Calculations on boundary diffusion of Mo along the Σ5 (001) TGB in face-centered cubic Rh with r²SCAN (remark: this method missed its lab check) yield an energy of substitutional Mo relative to the lowest-energy Mo configuration there of 0.00 eV, an energy of the Mo–vacancy complex on Rh sites above the most stable Mo configuration there of 1.28 eV and an excess energy of interstitial or interstitialcy Mo over the most favorable Mo state there of 1.78 eV.